Relaxed structures from a DFT study of an O vacancy near the interface of Al2O3 on Si(001)

They can include metastable forms and reference structures, such as a clean host or a free molecule. Learned potentials proposed many of the starting structures, and made any amorphous part.

A periodic cell (Al54H4O92Si104, charge +2), relaxed in HSE06:
254
Lattice="10.8885 0 0 0 10.8885 0 0.0498 0.3116 31.9149" pbc="T T T"
O 1.509 4.277 0.003
O 4.153 7.044 0.076
Si 8.571 2.578 0.434
Si 6.13 10.407 0.477
Si 0.325 5.319 0.572
Si 5.224 5.895 0.551
Si 3.174 8.236 0.631
Si 10.842 0.377 0.723
Si 2.612 3.21 0.654
Si 7.841 8.744 0.657
Si 6.988 1.371 1.728
Si 1.495 6.993 1.785
Si 9.675 4.138 1.873
Si 6.901 6.96 1.853
Si 4.401 9.673 1.95
Si 9.576 9.688 1.911
Si 1.538 1.558 1.958
Si 4.183 4.321 1.957
Si 5.615 2.828 3.104
Si 2.942 0.143 3.214
Si 8.294 5.564 3.155
Si 0.133 8.31 3.175
Si 8.281 0.172 3.308
Si 0.099 2.839 3.328
Si 2.794 5.659 3.285
Si 5.614 8.267 3.351
Si 6.93 4.205 4.527
Si 9.644 6.945 4.545
Si 1.504 9.678 4.542
Si 4.255 1.532 4.569
Si 1.466 4.255 4.627
Si 9.637 1.499 4.678
Si 4.183 6.957 4.657
Si 6.95 9.663 4.667
Si 2.855 2.872 5.936
Si 5.565 5.555 5.929
Si 0.144 0.121 5.951
Si 5.563 0.156 5.976
Si 8.261 2.887 5.971
Si 0.095 5.608 5.964
Si 2.821 8.332 5.969
Si 8.316 8.29 5.972
Si 1.484 1.505 7.308
Si 6.914 1.518 7.343
Si 4.201 4.226 7.307
Si 9.623 4.247 7.328
Si 6.915 6.93 7.306
Si 1.463 6.966 7.329
Si 4.179 9.685 7.329
Si 9.671 9.663 7.32
Si 2.813 0.141 8.692
Si 8.296 0.139 8.671
Si 0.096 2.86 8.666
Si 5.535 2.88 8.685
Si 2.838 5.587 8.663
Si 8.265 5.594 8.694
Si 0.111 8.321 8.697
Si 5.545 8.302 8.665
Si 4.17 1.511 10.026
Si 1.458 4.231 10.014
Si 6.899 4.232 10.049
Si 4.188 6.941 10.047
Si 9.616 6.982 10.039
Si 6.92 9.665 10.02
Si 9.625 1.506 10.066
Si 1.445 9.679 10.076
Si 5.569 0.171 11.348
Si 2.787 2.846 11.377
Si 8.223 2.854 11.419
Si 0.091 5.608 11.352
Si 5.578 5.609 11.423
Si 2.805 8.29 11.401
Si 8.252 8.317 11.425
Si 0.071 0.138 11.457
Si 4.2 4.181 12.682
Si 9.58 4.288 12.691
Si 4.221 9.685 12.655
Si 1.433 1.521 12.799
Si 6.869 1.484 12.82
Si 1.417 6.933 12.766
Si 6.935 6.963 12.839
Si 9.555 9.686 12.835
Si 2.851 5.518 13.997
Si 2.883 10.989 14.037
Si 10.863 2.936 14.055
Si 10.903 8.275 14.146
Si 5.548 8.409 14.091
Si 5.485 2.861 14.152
Si 8.305 5.567 14.206
Si 8.176 0.145 14.264
Si 4.168 6.964 15.266
Si 1.468 9.668 15.343
Si 1.459 4.199 15.351
Si 4.104 1.485 15.533
Si 9.511 1.653 15.527
Si 6.861 4.197 15.524
Si 9.606 6.951 15.664
Si 6.776 9.683 15.698
Si 0.499 0.61 16.379
Si 2.172 2.297 16.562
Si 5.706 5.888 16.641
Si 2.68 8.13 16.612
Si 0.522 5.816 16.731
Si 7.949 2.719 17.047
Si 7.962 8.091 17.008
Si 5.569 0.429 17.061
O 1.573 7.02 17.162
O 6.842 6.909 17.297
O 6.925 1.393 17.501
H 0.205 0.313 17.815
H 4.945 5.32 17.773
O 3.559 8.71 17.828
O 2.176 2.358 18.24
O 0.419 5.051 18.186
O 8.475 8.723 18.403
O 8.249 3.293 18.516
O 5.158 0.388 18.723
Al 1.027 3.631 19.208
Al 1.555 0.854 19.257
O 1.43 10.032 19.324
Al 6.953 0.892 19.369
O 8.713 0.581 19.542
Al 3.66 8.263 19.479
O 0.284 2.068 19.634
O 2.44 4.678 19.636
Al 1.093 6.038 19.733
O 5.351 7.584 19.694
O 5.347 4.677 19.897
O 7.846 5.586 19.887
Al 8.572 9.627 19.901
O 2.179 7.468 20.043
Al 7.555 3.761 20.145
Al 6.193 6.131 20.096
O 10.624 7.183 20.098
Al 0.78 8.759 20.337
O 6.853 10.18 20.333
Al 4.389 0.223 20.398
O 6.536 2.265 20.354
O 2.819 1.031 20.543
Al 9.736 1.624 20.5
O 0.191 4.668 20.543
Al 3.823 4.412 20.62
Al 9.046 6.628 20.693
O 4.228 9.421 20.705
O 10.069 9.542 20.805
Al 5.963 8.746 20.963
O 7.98 8.085 21.108
O 9.009 3.123 21.188
O 4.08 3.016 21.66
O 10.505 0.844 21.881
O 6.074 6.528 21.869
O 5.147 0.726 21.95
Al 2.779 1.9 22.074
Al 5.788 2.488 22.083
O 6.867 4.025 22.099
Al 10.351 4.428 22.097
O 3.317 5.403 22.126
O 1.291 9.199 22.13
O 9.024 5.7 22.248
O 1.44 3.085 22.308
Al 10.531 9.979 22.482
O 6.175 9.142 22.746
Al 4.605 6.369 22.794
Al 8.134 8.457 22.893
Al 6.595 10.941 22.923
O 7.276 1.678 22.995
Al 8.256 3.113 22.983
Al 2.06 4.559 23.067
O 0.627 5.546 23.078
Al 7.158 5.569 23.122
Al 0.298 1.739 23.208
O 3.966 7.889 23.234
O 9.93 8.323 23.241
Al 2.401 8.651 23.327
O 8.316 10.249 23.255
O 10.035 3.095 23.444
O 1.998 1.067 23.47
Al 10.838 6.964 23.929
O 5.101 2.68 24.028
O 7.603 7.187 24.014
O 5.383 5.489 24.065
Al 4.948 9.148 24.22
O 10.701 10.973 24.215
O 7.923 4.361 24.309
O 3.2 9.772 24.484
O 5.678 10.815 24.531
O 2.739 3.985 24.612
O 1.457 7.763 24.551
Al 4.57 4.152 24.766
Al 9.064 10.704 24.827
Al 2.132 11.089 25.034
Al 4.931 1.366 25.141
O 10.209 6.181 25.366
Al 8.811 5.109 25.572
O 5.613 8.281 25.646
O 3.242 1.45 25.729
Al 7.337 7.792 25.675
O 8.36 9.359 25.757
O 8.778 1.164 26.068
Al 2.202 2.965 26.133
Al 1.902 8.261 26.22
O 0.705 1.87 26.416
O 1.47 10.046 26.389
O 4.468 4.349 26.544
O 7.749 6.197 26.472
O 5.776 1.967 26.599
O 9.902 4.136 26.603
O 3.397 7.373 26.809
O 1.785 4.776 26.869
Al 0.173 5.602 26.91
Al 7.358 1.479 27.126
Al 9.827 2.443 27.087
Al 3.39 5.649 27.189
O 0.707 7.365 27.178
Al 5.113 8.121 27.418
Al 8.237 9.7 27.516
Al 0.516 11.108 27.558
O 7.161 8.32 27.663
Al 4.771 2.893 27.778
O 10.013 9.855 27.809
O 2.89 2.881 27.861
O 8.133 2.761 27.984
O 7.135 10.958 28.134
Al 7.55 6.654 28.183
O 5.61 6.557 28.308
O 4.7 9.495 28.333
Al 10.67 8.282 28.373
O 10.361 1.478 28.54
O 9.304 7.253 28.67
O 0.197 5.084 28.759
O 4.507 1.385 28.919
O 5.731 3.825 28.948
Al 1.781 4.237 28.859
O 1.797 11.053 28.882
O 3.288 5.252 28.966
Al 2.778 1.593 29.078
Al 5.513 10.768 29.125
O 8.096 5.297 29.231
Al 7.465 3.677 29.348
Al 5.012 5.39 29.498
Al 9.755 5.855 29.677
O 0.723 8.542 29.723
O 1.5 2.704 29.841
Al 0.049 1.712 30.171
Al 1.564 9.869 30.27
O 5.894 10.848 30.802
O 8.043 3.206 30.883
O 5.673 5.516 31.057
O 0.558 11.131 31.096
H 8.32 8.685 31.186
O 10.321 6.071 31.251
O 2.835 9.524 31.318
H 3.411 2.892 31.429
O 9.99 1.93 31.77

A periodic cell (Al54H4O92Si104, charge +1, net moment 1 μB), relaxed in HSE06:
254
Lattice="10.8885 0 0 0 10.8885 0 0.0498 0.3116 31.9149" pbc="T T T"
O 9.504 1.517 0.155
O 4.009 7.07 0.155
Si 6.031 10.42 0.464
Si 10.653 0.457 0.604
Si 8.317 2.582 0.595
Si 2.574 3.237 0.631
Si 0.258 5.35 0.561
Si 5.117 5.94 0.601
Si 7.754 8.765 0.668
Si 3.001 8.192 0.794
Si 6.79 1.362 1.848
Si 1.396 1.592 1.876
Si 9.587 4.144 1.87
Si 1.401 6.917 1.932
Si 6.813 6.996 1.878
Si 9.54 9.684 1.874
Si 4.077 4.358 2.003
Si 4.3 9.698 1.956
Si 2.828 0.196 3.18
Si 5.46 2.83 3.178
Si 8.229 5.598 3.163
Si 0.012 8.303 3.217
Si 8.209 0.149 3.303
Si 0.028 2.865 3.325
Si 2.714 5.624 3.397
Si 5.526 8.3 3.37
Si 6.853 4.218 4.528
Si 1.422 9.696 4.531
Si 4.118 1.535 4.618
Si 9.546 6.952 4.599
Si 9.559 1.504 4.662
Si 1.373 4.225 4.697
Si 4.118 6.978 4.694
Si 6.884 9.668 4.691
Si 0.067 0.133 5.954
Si 5.484 0.164 5.987
Si 2.759 2.863 6.009
Si 8.189 2.892 5.969
Si 0.012 5.612 6.002
Si 5.505 5.568 5.952
Si 8.227 8.296 6.019
Si 2.745 8.359 5.98
Si 4.139 4.233 7.33
Si 6.845 6.929 7.349
Si 1.398 6.979 7.344
Si 9.605 9.675 7.338
Si 1.397 1.49 7.354
Si 6.846 1.527 7.351
Si 9.546 4.241 7.353
Si 4.114 9.69 7.351
Si 2.753 0.139 8.722
Si 8.234 0.152 8.688
Si 0.023 2.86 8.699
Si 5.481 2.889 8.704
Si 2.781 5.601 8.681
Si 8.205 5.593 8.725
Si 0.052 8.333 8.715
Si 5.479 8.308 8.695
Si 4.12 1.514 10.042
Si 1.404 4.234 10.029
Si 6.868 9.67 10.04
Si 9.565 1.505 10.098
Si 6.846 4.231 10.079
Si 4.133 6.943 10.077
Si 9.568 6.984 10.058
Si 1.394 9.675 10.105
Si 5.524 0.179 11.368
Si 2.743 2.852 11.391
Si 0.048 5.614 11.372
Si 2.759 8.292 11.432
Si 8.21 8.322 11.443
Si 0.028 0.14 11.483
Si 8.174 2.858 11.451
Si 5.533 5.613 11.45
Si 4.16 4.177 12.702
Si 9.544 4.291 12.713
Si 4.185 9.688 12.678
Si 1.403 1.521 12.818
Si 6.828 1.482 12.846
Si 1.38 6.93 12.792
Si 6.903 6.966 12.861
Si 9.519 9.681 12.859
Si 2.821 5.517 14.019
Si 10.839 2.94 14.068
Si 5.526 8.42 14.111
Si 2.858 10.993 14.067
Si 5.449 2.862 14.175
Si 8.277 5.571 14.232
Si 10.875 8.274 14.173
Si 8.148 0.145 14.284
Si 4.152 6.966 15.273
Si 1.438 4.189 15.373
Si 1.443 9.667 15.368
Si 9.496 1.653 15.531
Si 6.836 4.192 15.541
Si 4.099 1.474 15.568
Si 9.595 6.943 15.694
Si 6.766 9.68 15.726
Si 0.469 0.602 16.407
Si 2.154 2.282 16.576
Si 2.671 8.13 16.627
Si 5.697 5.898 16.652
Si 0.515 5.804 16.766
Si 7.969 8.097 17.041
Si 5.591 0.43 17.103
Si 7.951 2.721 17.057
O 1.567 7.015 17.167
O 6.85 6.903 17.304
O 6.96 1.379 17.523
H 0.165 0.315 17.84
H 4.919 5.343 17.776
O 3.58 8.709 17.816
O 2.172 2.346 18.244
O 0.43 5.041 18.216
O 8.503 8.747 18.415
O 8.277 3.33 18.496
O 5.195 0.375 18.747
Al 1.602 0.848 19.297
Al 1.052 3.623 19.252
O 1.485 10.027 19.314
Al 7.013 0.885 19.418
Al 3.724 8.264 19.472
O 8.772 0.597 19.614
O 2.489 4.661 19.612
O 5.423 7.605 19.632
O 0.339 2.049 19.709
Al 1.155 6.041 19.757
O 5.404 4.694 19.857
O 7.921 5.601 19.882
Al 8.639 9.627 19.948
Al 6.259 6.146 20.041
O 2.242 7.468 20.026
O 10.688 7.196 20.115
Al 7.627 3.766 20.161
O 6.578 2.286 20.344
O 6.905 10.165 20.348
Al 4.436 0.207 20.43
Al 0.846 8.77 20.369
O 2.878 1.035 20.541
Al 9.815 1.593 20.628
Al 3.889 4.41 20.59
O 0.267 4.674 20.584
Al 9.12 6.623 20.72
O 4.288 9.399 20.714
O 10.159 9.604 20.83
Al 6.027 8.705 20.982
O 8.087 8.102 21.116
O 9.072 3.127 21.187
O 4.117 3.02 21.65
O 6.14 6.607 21.797
O 5.216 0.729 21.947
O 10.581 0.902 22.047
O 3.401 5.459 22.036
Al 2.798 1.903 22.08
Al 5.839 2.502 22.09
O 6.931 4.054 22.065
O 1.353 9.177 22.144
Al 10.442 4.418 22.153
O 9.094 5.692 22.264
O 1.5 3.114 22.397
Al 10.615 10.007 22.539
Al 4.677 6.417 22.735
O 6.249 9.137 22.754
O 7.355 1.675 22.936
Al 8.211 8.464 22.915
Al 6.674 10.936 22.899
Al 8.308 3.125 22.976
Al 2.183 4.617 23.029
O 0.719 5.567 23.092
Al 7.234 5.587 23.105
O 4.011 7.911 23.215
O 8.409 10.259 23.211
O 9.995 8.304 23.262
O 2.076 0.96 23.39
Al 0.408 1.792 23.449
Al 2.441 8.654 23.372
O 10.055 3.138 23.472
O 5.283 2.742 23.996
O 5.512 5.559 23.981
Al 10.886 6.944 23.971
O 7.661 7.176 24.006
Al 4.989 9.167 24.229
O 7.94 4.354 24.316
O 10.78 10.852 24.296
O 3.006 4.073 24.479
O 3.244 9.745 24.538
O 5.761 10.818 24.506
O 1.498 7.753 24.59
Al 4.779 4.228 24.754
Al 9.112 10.66 24.82
Al 2.2 11.124 25.038
Al 5.079 1.409 25.096
O 10.23 6.122 25.384
O 0.85 2.171 25.494
O 3.386 1.457 25.576
Al 8.845 5.044 25.606
O 5.594 8.236 25.642
Al 7.314 7.729 25.664
O 8.252 9.355 25.661
Al 2.373 3.089 25.904
O 8.864 1.217 25.984
Al 1.951 8.22 26.259
O 5.954 2.062 26.524
O 4.614 4.489 26.522
O 7.769 6.138 26.495
O 1.573 10.019 26.461
Al 10.272 2.296 26.558
O 9.938 4.039 26.636
O 1.834 4.829 26.577
Al 0.261 5.508 26.895
O 3.404 7.333 26.899
Al 7.509 1.555 27.177
Al 3.316 5.568 27.208
O 0.701 7.316 27.189
Al 5.094 8.096 27.429
Al 8.132 9.68 27.408
O 3.073 2.862 27.561
O 7.161 8.261 27.611
O 9.868 9.751 27.649
Al 4.899 2.965 27.674
Al 0.662 10.586 27.893
O 10.854 1.39 28.02
O 7.128 10.957 28.054
Al 7.515 6.607 28.207
O 8.123 2.651 28.296
Al 10.547 8.222 28.253
O 4.742 9.494 28.339
O 5.627 6.589 28.388
O 4.648 1.477 28.846
O 0.287 5.195 28.833
O 9.262 7.232 28.771
Al 2.916 1.761 28.883
O 5.7 3.893 28.971
O 2.082 11.157 28.988
O 3.224 5.286 29.053
Al 5.534 10.822 29.066
O 0.741 9.168 29.183
O 8.066 5.261 29.291
Al 7.4 3.64 29.492
Al 4.982 5.416 29.521
Al 1.703 4.573 29.728
Al 9.709 5.789 29.689
Al 0.067 1.989 29.75
O 1.702 2.796 29.753
Al 1.551 10.146 30.33
O 5.808 10.854 30.793
O 0.374 0.504 30.928
O 5.546 5.567 31.116
O 7.668 3.343 31.153
O 10.362 6.212 31.217
H 8.201 8.676 31.198
H 3.45 2.954 31.46
O 2.38 9.387 31.546
O 1.58 4.689 31.641

A periodic cell (Al54H4O92Si104, charge +1, net moment 1 μB), relaxed in HSE06:
254
Lattice="10.8885 0 0 0 10.8885 0 0.0498 0.3116 31.9149" pbc="T T T"
O 1.413 4.204 0.109
O 9.531 1.551 0.169
O 3.961 7.022 0.184
Si 5.994 10.398 0.491
Si 10.641 0.452 0.648
Si 8.299 2.572 0.62
Si 0.223 5.252 0.607
Si 5.085 5.899 0.603
Si 2.515 3.138 0.739
Si 7.713 8.733 0.692
Si 2.95 8.136 0.833
Si 6.776 1.33 1.865
Si 9.513 4.143 1.923
Si 6.769 6.961 1.9
Si 9.509 9.659 1.883
Si 1.376 1.51 1.981
Si 4.08 4.286 2.008
Si 1.335 6.872 1.95
Si 4.26 9.653 1.977
Si 2.801 0.124 3.246
Si 5.458 2.798 3.209
Si 8.169 5.574 3.213
Si 10.874 8.28 3.238
Si 8.187 0.121 3.322
Si 10.867 2.838 3.352
Si 2.699 5.583 3.384
Si 5.495 8.27 3.393
Si 4.101 1.5 4.639
Si 6.82 4.186 4.577
Si 9.513 6.932 4.619
Si 1.389 9.645 4.581
Si 9.528 1.476 4.694
Si 1.352 4.197 4.701
Si 4.083 6.937 4.705
Si 6.859 9.639 4.708
Si 0.039 0.106 5.981
Si 5.464 0.136 6.01
Si 2.735 2.835 6.019
Si 8.164 2.864 6.003
Si 5.468 5.54 5.98
Si 10.881 5.586 6.009
Si 2.719 8.31 6.01
Si 8.201 8.273 6.041
Si 1.375 1.466 7.37
Si 6.82 1.499 7.377
Si 4.106 4.205 7.351
Si 9.53 4.217 7.368
Si 1.37 6.943 7.37
Si 6.817 6.903 7.366
Si 4.09 9.659 7.365
Si 9.577 9.651 7.361
Si 2.732 0.114 8.733
Si 8.211 0.129 8.71
Si 10.893 2.839 8.715
Si 5.455 2.866 8.722
Si 2.753 5.571 8.705
Si 8.185 5.57 8.736
Si 0.029 8.309 8.732
Si 5.456 8.285 8.712
Si 4.097 1.491 10.056
Si 9.545 1.486 10.112
Si 1.38 4.21 10.051
Si 6.826 4.21 10.089
Si 4.11 6.92 10.09
Si 9.544 6.963 10.072
Si 6.845 9.648 10.056
Si 1.372 9.654 10.116
Si 5.504 0.161 11.381
Si 2.723 2.83 11.405
Si 0.027 5.598 11.387
Si 2.739 8.274 11.442
Si 10.898 0.123 11.495
Si 8.156 2.84 11.461
Si 5.516 5.595 11.459
Si 8.19 8.304 11.455
Si 4.142 4.16 12.707
Si 9.523 4.275 12.723
Si 4.164 9.671 12.686
Si 1.383 1.503 12.831
Si 1.36 6.916 12.803
Si 6.812 1.465 12.855
Si 6.883 6.95 12.871
Si 9.5 9.665 12.867
Si 2.807 5.506 14.021
Si 10.824 2.929 14.076
Si 5.508 8.408 14.116
Si 2.839 10.976 14.075
Si 5.434 2.85 14.176
Si 8.261 5.56 14.239
Si 10.856 8.263 14.183
Si 8.136 11.02 14.293
Si 4.133 6.957 15.278
Si 1.424 4.184 15.375
Si 1.421 9.658 15.38
Si 9.485 1.642 15.539
Si 6.816 4.185 15.54
Si 4.087 1.461 15.565
Si 9.577 6.932 15.702
Si 6.75 9.665 15.73
Si 0.462 0.602 16.42
Si 2.152 2.28 16.573
Si 2.655 8.123 16.63
Si 5.678 5.889 16.653
Si 0.504 5.801 16.766
Si 7.939 2.722 17.047
Si 7.949 8.084 17.047
Si 5.581 0.421 17.096
O 1.556 7.008 17.196
O 6.831 6.886 17.331
O 6.948 1.378 17.52
H 4.888 5.339 17.772
O 3.571 8.716 17.81
H 0.169 0.329 17.859
O 2.192 2.353 18.244
O 0.421 5.036 18.22
O 8.484 8.741 18.422
O 8.258 3.334 18.488
O 5.191 0.374 18.747
Al 1.079 3.633 19.236
Al 1.609 0.861 19.286
O 1.51 10.037 19.314
Al 7.011 0.898 19.398
Al 3.718 8.29 19.465
O 8.773 0.611 19.6
O 2.516 4.685 19.581
O 5.42 7.634 19.62
O 0.347 2.068 19.692
Al 1.167 6.056 19.73
O 5.439 4.707 19.847
O 7.931 5.625 19.864
Al 8.64 9.645 19.935
Al 6.271 6.179 19.999
O 2.248 7.482 20.034
Al 7.605 3.79 20.137
O 10.697 7.208 20.1
O 6.576 2.293 20.333
Al 4.435 0.217 20.42
Al 0.856 8.783 20.357
O 6.909 10.19 20.358
O 2.88 1.048 20.542
Al 9.818 1.62 20.599
Al 3.91 4.434 20.564
O 0.314 4.682 20.588
Al 9.122 6.653 20.695
O 4.287 9.413 20.722
O 10.166 9.617 20.812
Al 6.028 8.724 20.975
O 8.09 8.124 21.106
O 9.071 3.152 21.167
O 4.13 3.047 21.629
O 6.141 6.632 21.774
O 5.204 0.747 21.944
O 10.6 0.923 22.013
O 6.929 4.072 22.044
O 3.414 5.479 22.024
Al 2.833 1.914 22.078
Al 5.845 2.515 22.061
Al 10.437 4.446 22.129
O 1.365 9.216 22.132
O 9.099 5.717 22.238
O 1.53 3.118 22.4
Al 10.623 10.036 22.514
Al 4.68 6.456 22.716
O 6.257 9.155 22.75
O 7.351 1.697 22.924
Al 8.316 3.139 22.945
Al 8.215 8.492 22.897
Al 6.677 10.955 22.881
Al 2.18 4.642 22.998
O 0.722 5.592 23.074
Al 7.24 5.609 23.069
O 4.018 7.947 23.224
O 10.001 8.341 23.239
O 8.411 10.285 23.207
O 2.117 0.995 23.418
Al 0.426 1.808 23.412
O 10.07 3.154 23.446
Al 2.455 8.713 23.364
Al 10.904 6.988 23.93
O 5.254 2.742 23.968
O 5.508 5.585 23.964
O 7.68 7.19 23.979
Al 5.008 9.19 24.234
O 7.942 4.37 24.276
O 10.791 10.893 24.269
O 2.973 4.147 24.499
O 5.767 10.842 24.497
O 1.505 7.797 24.562
O 3.248 9.777 24.578
Al 4.772 4.235 24.694
Al 9.131 10.674 24.812
Al 2.205 0.298 25.078
Al 5.11 1.432 25.101
O 10.244 6.156 25.338
O 0.902 2.168 25.531
O 3.425 1.52 25.647
Al 8.867 5.044 25.554
Al 7.368 7.74 25.642
O 5.661 8.27 25.627
O 8.293 9.361 25.662
Al 2.42 3.095 25.903
O 8.884 1.217 25.981
Al 1.985 8.306 26.216
O 5.981 2.073 26.523
O 9.976 4.037 26.533
O 4.613 4.425 26.467
O 7.81 6.147 26.46
O 1.579 10.085 26.477
Al 10.288 2.292 26.57
O 1.892 4.846 26.743
Al 0.249 5.59 26.832
O 3.466 7.426 26.794
Al 3.506 5.702 27.117
O 0.751 7.371 27.138
Al 7.537 1.561 27.178
Al 5.18 8.143 27.409
Al 8.165 9.689 27.415
O 7.207 8.259 27.624
O 2.984 2.932 27.682
Al 4.917 2.96 27.684
O 9.892 9.755 27.661
Al 0.672 10.607 27.94
O 10.865 1.407 28.048
O 7.154 10.965 28.058
Al 7.581 6.589 28.183
Al 10.588 8.222 28.25
O 8.155 2.669 28.276
O 5.642 6.564 28.285
O 4.784 9.512 28.33
O 0.281 5.127 28.645
Al 1.869 4.29 28.696
O 9.339 7.166 28.716
O 4.647 1.48 28.805
O 3.324 5.321 28.88
Al 2.924 1.73 28.992
O 5.728 3.894 28.953
O 2.111 11.128 29.038
Al 5.561 10.831 29.085
O 0.745 9.176 29.204
O 8.101 5.247 29.271
Al 7.43 3.637 29.5
Al 5.013 5.431 29.489
Al 9.795 5.704 29.649
O 1.664 2.83 29.713
Al 10.917 2.035 29.816
Al 1.53 10.139 30.385
O 5.781 10.876 30.808
O 0.38 0.527 30.958
O 5.553 5.61 31.081
O 7.658 3.312 31.158
O 10.401 6.082 31.191
H 8.157 8.645 31.218
H 3.325 2.806 31.531
O 2.352 9.356 31.585
